r2SCAN+rVV10 with HSE06 band edges + a hydrogenic model with r2SCAN's band mass gives Si replacing Te in α-GeTe (space group R3m) (remark: spin-orbit coupling matters here, and is left out; this method missed its lab check) a trap level Et − Ev (−1/0) of 0.00 eV, a trap depth Ec − Et (−1/0) of 0.72 eV, a trap level Et − Ev (−2/−1) of 0.00 eV and a trap depth Ec − Et (−2/−1) of 0.72 eV. DD-r2SCAN predicts that interstitial Ir in 4H-SiC (total magnetic moment 0 μB for q = +1 and 1 μB for q = 0) has a trap level Et − Ev (0/+1) of 1.87 eV and a trap depth Ec − Et (0/+1) of 1.63 eV. r2SCAN+rVV10 + SOC predicts that Se adatom on free-standing monolayer InSe (remark: the same atoms are lower as another defect; such values missed their lab check) has a trap level Et − Ev (−1/0) of 2.36 eV, a trap depth Ec − Et (−1/0) of -0.31 eV and a Fermi-level position of the 0/-1 charge-state transition, with the vacuum level as zero of -3.88 eV. DD-RSH-CAM predicts that H replacing O in baddeleyite-type HfO2 (4e Wyckoff site with mixed coordination by hafnium (3) and oxygen (1), ⟨d⟩ = 2.19 Å over all neighbours) (remark: a charge may not be stable; this method missed its lab check) has a trap level Et − Ev (0/+1) of 6.03 eV, a trap depth Ec − Et (0/+1) of 0.75 eV, a trap level Et − Ev (−1/0) of 6.16 eV and a trap depth Ec − Et (−1/0) of 0.62 eV. HSE06 hybrid DFT gives Sb on B's site in Al7BN8 (space group Cm) (an ordered alloy) (remark: the host's gap may be too narrow) a trap level Et − Ev (0/+2) of 2.63 eV, a trap depth Ec − Et (0/+2) of 2.43 eV, a trap level Et − Ev (−2/0) of 4.00 eV and a trap depth Ec − Et (−2/0) of 1.06 eV. r2SCAN+rVV10 + SOC predicts that gallium atom replacing selenium in a free-standing 2H-WSe2 monolayer (remark: such values missed their lab check) has a trap level Et − Ev (−2/−1) of 2.07 eV, a trap depth Ec − Et (−2/−1) of -0.65 eV and a Fermi-level position of the -1/-2 charge-state transition, with the vacuum level as zero of -3.02 eV. DD-RSH-CAM gives Se replacing O in alpha-quartz SiO2 (remark: the host's gap may be too wide) a trap level Et − Ev (0/+1) of 4.03 eV and a trap depth Ec − Et (0/+1) of 6.89 eV. HSE06 hybrid DFT predicts that Be on C's site in C (space group Fd-3m) (net spin 3 μB at charge +1 and 2 μB at charge 0) (remark: the spin is unsure) has a trap level Et − Ev (0/+1) of 0.10 eV and a trap depth Ec − Et (0/+1) of 5.19 eV.